Simulation summary

We ran PET-OMATPES, in a cluster expansion on structures that the potential relaxed and DFT didn't on Co2HfGe [Fm-3m] (pair: Ge Hf) (remark: or higher) and found that its disordering temperature by a learned potential's cluster expansion is 4000 K and its temperature of full disorder by a learned potential's cluster expansion is 4000 K.

We ran PET-MAD, in a cluster expansion on structures that the potential relaxed and DFT didn't on chalcopyrite silver indium sulfide and found that its disordering temperature by a learned potential's cluster expansion is 1989 K, its temperature of full disorder by a learned potential's cluster expansion is 2033 K, its share of antisites at 1000 K by a learned potential's cluster expansion is 0.0 % and its ordering energy by a learned potential's cluster expansion is 103 meV per atom.

We ran PET-OMat, in a cluster expansion on structures that the potential relaxed and DFT didn't on NdNiRuAs2 [P4/nmm] (pair: Ni Ru) and found that its disordering temperature by a learned potential's cluster expansion is 3203 K, its share of antisites at 1000 K by a learned potential's cluster expansion is 0.5 % and its ordering energy by a learned potential's cluster expansion is 75 meV per atom.